[GGA-PBEsol] ScBCO, ultrathin sheet: frequency of the lowest Γ-point optical mode (negative values denote imaginary frequencies) = -132.4 1/cm
[GGA-PBEsol] palmierite-type Sr₃V₂O₈: frequency of the lowest Γ-point optical mode (negative values denote imaginary frequencies) = -77.80 1/cm, mean electronic dielectric constant ε_∞ = 3.917, static refractive index n(0) averaged over directions = 1.979, double refraction (n_e − n_o) = 0.013
[GGA-PBEsol] hcp Cu, +2% (112̄0) biaxial strain: frequency of the lowest Γ-point optical mode (negative values denote imaginary frequencies) = 96.03 1/cm
[r2SCAN meta-GGA] GaAlP₂ [P3m1], under uniaxial strain of +1.6% in the [0001] direction, other dimensions fixed: frequency of the lowest Γ-point optical mode (negative values denote imaginary frequencies) = 101.3 1/cm
[GGA-PBEsol] CaCl2-type CaBr₂ [Pnnm], [010] axis strained uniaxially by -0.5%: frequency of the lowest Γ-point optical mode (negative values denote imaginary frequencies) = 36.65 1/cm, mean electronic dielectric constant ε_∞ = 3.317, static refractive index n(0) averaged over directions = 1.821
[DFT-LDA] BaAlSiH [P3m1], -2.4% biaxial strain in the (0001) plane: frequency of the lowest Γ-point optical mode (negative values denote imaginary frequencies) = 148.1 1/cm
[DFT-LDA] InN [F-43m], -1.5% biaxial strain in the (001) plane: frequency of the lowest Γ-point optical mode (negative values denote imaginary frequencies) = 470.6 1/cm
[PET-OMat-S (machine-learned potential)] ZrCo₃P₂ [P6/mmm]: frequency of the lowest Γ-point optical mode (negative values denote imaginary frequencies) = 81.09 1/cm
[SevenNet-l3i5+D3(BJ) (machine-learned potential)] TaSbO₅ [I4mm]: frequency of the lowest Γ-point optical mode (negative values denote imaginary frequencies) = -141.3 1/cm
[GGA-PBE] Li₂SrTa₂O₇ [I4/mmm]: frequency of the lowest Γ-point optical mode (negative values denote imaginary frequencies) = 67.08 1/cm
[GFN1-xTB (tight binding)] WS2 [P63/mmc], +3.6% biaxial strain in the (0001) plane, other dimensions held: frequency of the lowest Γ-point optical mode (negative values denote imaginary frequencies) = 19.64 1/cm
[PET-OMat-S (machine-learned potential)] Pb3C2Ge [I-4m2]: frequency of the lowest Γ-point optical mode (negative values denote imaginary frequencies) = 46.20 1/cm
[PBE+D3(BJ)] In₅PAs₄ [I4̄], +2% (001) biaxial strain: frequency of the lowest Γ-point optical mode (negative values denote imaginary frequencies) = 57.16 1/cm
[SevenNet-0 (machine-learned potential)] ScLuSi2O7 [C2]: frequency of the lowest Γ-point optical mode (negative values denote imaginary frequencies) = 115.3 1/cm
[CHGNet 0.3.0 (machine-learned potential)] Ti2Ag [I4/mmm], on the lattice of Zr2Ag (remark: doubtful: it relaxed to a cell whose proportions differ from the given one's by over 8%): frequency of the lowest Γ-point optical mode (negative values denote imaginary frequencies) = 55.34 1/cm
[SevenNet-l3i5 (machine-learned potential)] ZrNbCSi [R3m]: frequency of the lowest Γ-point optical mode (negative values denote imaginary frequencies) = 154.1 1/cm
[PET-MAD-S 1.6 (machine-learned potential)] ScInN₂ [P3m1]: frequency of the lowest Γ-point optical mode (negative values denote imaginary frequencies) = 128.5 1/cm
[GFN1-xTB (tight binding)] B₂PN [P4̄m2], -2.4% (001) biaxial strain, out-of-plane dimension fixed: frequency of the lowest Γ-point optical mode (negative values denote imaginary frequencies) = 387.2 1/cm
[GGA-PBEsol] SnHfO₃ [Pm3̄m], under 6 GPa: frequency of the lowest Γ-point optical mode (negative values denote imaginary frequencies) = -180.2 1/cm, mean electronic dielectric constant ε_∞ = 7.573, static refractive index n(0) averaged over directions = 2.752, double refraction (n_e − n_o) = 0.000
[GGA-PBE] La₂NP [R3̄m], +1% (0001) biaxial strain: frequency of the lowest Γ-point optical mode (negative values denote imaginary frequencies) = -121.8 1/cm
[PET-OMat-S (machine-learned potential)] Fe₂CoNi₂ [I4mm]: frequency of the lowest Γ-point optical mode (negative values denote imaginary frequencies) = 157.9 1/cm
[PET-OMat-S+D3(BJ) (machine-learned potential)] HfZrSe₄ [P3̄m1]: frequency of the lowest Γ-point optical mode (negative values denote imaginary frequencies) = 29.59 1/cm
[r²SCAN+D3(BJ)] GaS, sheet, on the lattice of GaSe: frequency of the lowest Γ-point optical mode (negative values denote imaginary frequencies) = 72.01 1/cm
[GFN1-xTB (tight binding)] InGaAlAs₃ [P3m1]: frequency of the lowest Γ-point optical mode (negative values denote imaginary frequencies) = 13.90 1/cm
[r2SCAN meta-GGA] cubic Rb₂SiF₆: frequency of the lowest Γ-point optical mode (negative values denote imaginary frequencies) = 84.46 1/cm, mean electronic dielectric constant ε_∞ = 1.885, static refractive index n(0) averaged over directions = 1.373, double refraction (n_e − n_o) = 0.000 [experimental value: refractive index = 1.3534 (at 589 nm)]
[MACE-MPA-0 (machine-learned potential)] ZrW₂ [Fd3̄m], -3.6% (001) biaxial strain: frequency of the lowest Γ-point optical mode (negative values denote imaginary frequencies) = 100.3 1/cm
[RPBE] RbPb2PBr2 [P-6m2], +2% biaxial strain in the (0001) plane, other dimensions held: frequency of the lowest Γ-point optical mode (negative values denote imaginary frequencies) = 21.29 1/cm
[PET-OMat-S+D3(BJ) (machine-learned potential)] Na₅PH₂ [P4/mmm]: frequency of the lowest Γ-point optical mode (negative values denote imaginary frequencies) = 104.9 1/cm
[MACE-MPA-0 (machine-learned potential)] Sr₂HfTiO₆ [I4/m]: frequency of the lowest Γ-point optical mode (negative values denote imaginary frequencies) = -39.59 1/cm
[rigid-ion Morse (force field)] tetragonal SrTiO3 [I4/mcm], -3% biaxial strain in the (001) plane, other dimensions held (remark: doubtful): frequency of the lowest Γ-point optical mode (negative values denote imaginary frequencies) = 191.6 1/cm
[GGA-PBE] BaB6 [Pm-3m]: frequency of the lowest Γ-point optical mode (negative values denote imaginary frequencies) = 179.2 1/cm
[PET-OMat-S (machine-learned potential)] BiFe₂SbO₆ [Cm]: frequency of the lowest Γ-point optical mode (negative values denote imaginary frequencies) = 29.32 1/cm